When a (010)-oriented orthorhombic bismuth selenoiodide surface in Pnma (thickness t = 4.2 Å) is calculated with r2SCAN meta-GGA, the mean distance to the closest neighbouring atom is 2.737 Å, the slab thickness between the outermost nuclei is 2.934 Å and the minimum atomic pair distance r_min is 2.648 Å. We ran r2SCAN meta-GGA on a (110)-oriented B1 zinc(II) oxide surface (thickness t = 6.0 Å) and found that its mean distance to the closest neighbouring atom is 2.007 Å, its slab thickness between the outermost nuclei is 4.438 Å and its minimum atomic pair distance r_min is 2.003 Å. When a (100) film of Y3Au2 (about 8 Å thick, with Ag for the outermost Au) is calculated with GGA-PBEsol, the mean distance to the closest neighbouring atom is 2.910 Å, the out-of-plane distance between the outermost atoms is 6.093 Å and the first-neighbor distance from a substitutional site to the film's host atoms is 2.932 Å. We ran GGA-PBEsol on the (010) surface of MnP-type PdGe in Pnma (3.6 Å film) and found that its mean distance to the closest neighbouring atom is 2.503 Å, its slab thickness between the outermost nuclei is 2.697 Å and its minimum atomic pair distance r_min is 2.503 Å. We ran rVV10 on a freestanding sheet of hexagonal WSeTe in P63mc (3-layer-thick film) and found that its mean distance to the closest neighbouring atom is 2.646 Å, its out-of-plane distance between the outermost atoms is 17.26 Å and its average spacing between adjacent layers is 6.867 Å. We ran PBE+D3(BJ) on a freestanding sheet of monoclinic TaWS4 in Cm (1-layer) and found that its mean distance to the closest neighbouring atom is 2.427 Å, its out-of-plane distance between the outermost atoms is 3.150 Å, its a is 3.243 Å and its cell parameter along the b axis is 5.629 Å. When a (100)-oriented tetragonal LaScSb surface in I4/mmm (thickness t = 9.0 Å) is calculated with GGA-PBEsol, the mean distance to the closest neighbouring atom is 3.085 Å, the slab thickness between the outermost nuclei is 7.064 Å and the minimum atomic pair distance r_min is 2.987 Å. We ran GGA-PBE on a (110)-oriented cubic elemental silver surface in Fm-3m (thickness t = 13.2 Å) and found that its mean distance to the closest neighbouring atom is 2.883 Å, its slab thickness between the outermost nuclei is 11.55 Å and its minimum atomic pair distance r_min is 2.857 Å. When the (001) surface of Zr2TiN3 in Immm (14.1 Å film) is calculated with GGA-PBEsol, the mean distance to the closest neighbouring atom is 2.154 Å, the slab thickness between the outermost nuclei is 12.35 Å and the minimum atomic pair distance r_min is 2.053 Å. When a (110)-oriented orthorhombic TiNbGe4 surface in F222 (thickness t = 6.5 Å) is calculated with GGA-PBEsol, the mean distance to the closest neighbouring atom is 2.528 Å, the slab thickness between the outermost nuclei is 6.156 Å and the minimum atomic pair distance r_min is 2.481 Å. We ran GGA-PBEsol on the (11-20) surface of Al2PAs in P3m1 (7.9 Å film) and found that its mean distance to the closest neighbouring atom is 2.359 Å, its slab thickness between the outermost nuclei is 6.530 Å and its minimum atomic pair distance r_min is 2.309 Å. We ran GGA-PBEsol on a (0001)-oriented CrSi2-type HfSn2 surface (thickness t = 10.1 Å) and found that its mean distance to the closest neighbouring atom is 2.929 Å, its slab thickness between the outermost nuclei is 7.830 Å and its minimum atomic pair distance r_min is 2.868 Å.